DFT results

Within HSE06 on r²SCAN geometries, an O atom (bonded to 2 In and 1 Ga at 1.84 to 2.10 Å) in InGaZnO4 (amorphous, low density, 4.75 g/cm³) (quenched sample no. 8, free of defects) (remark: such values missed their lab check; a learned potential made the glass) is found to have a nuclear quadrupole coupling constant C_Q of ¹⁷O of 4.20 MHz.